Crystal & Space group & System & Functional & Workfunction [eV] \\
\hline
La2NiAgZn(001) slab & P2_1/m & 20.7-Å-thick slab & HSE06 & 2.88 \\
CaCo2Si2(100) slab & I4/mmm & 9.6-Å-thick slab & GGA-PBEsol & 4.17 \\
Ca2Pd4InSn & P-3m1 & (10-10) surface, 3.9 Å film & r²SCAN & 3.35 \\
Zr8N2O(010) slab & C2/m & 3.8-Å-thick slab & LDA & 2.86 \\
TaMo(100) slab & P4/nmm & 8.0-Å-thick slab & GGA-PBEsol & 4.00 \\
LaRhGa(10-10) slab & P-62m & 6.1-Å-thick slab & r²SCAN+SOC & 2.60 \\
Co2Sb3(10-11) slab & R-3c & 10.5-Å-thick slab & GGA-PBEsol & 4.59 \\
LaPdSn & Pnma & (001) surface, 7.9 Å film & r²SCAN+SOC & 2.89 \\
TiCu2(10-10) slab & P6/mmm & 7.3-Å-thick slab & mTASK & 4.41 \\
ruthenium monoboride (RuB) & - & thin film exposing the (11-20) face, about 7 Å thick, with osmium in place of the outermost ruthenium & GGA-PBEsol & 4.98 \\
Hf3Ir2RhAl3(10-10) slab & P-62m & 6.2-Å-thick slab & HSE06 & 3.67 \\
VW5Mo6(001) slab & Immm & 19.9-Å-thick slab & HSE06 & 4.75 \\
SrLa2Cu6(10-10) slab & P6/mmm & 12.8-Å-thick slab & BEEF-vdW & 3.48 \\
Ba4Mg5La(110) slab & P4/mmm & 8.9-Å-thick slab & HSE06 & 2.62 \\
TiNbSi4(110) slab & C2/m & 10.2-Å-thick slab & rVV10 & 3.82 \\
YAsS(010) slab & Pnma & 9.4-Å-thick slab & HSE06 & 4.72 \\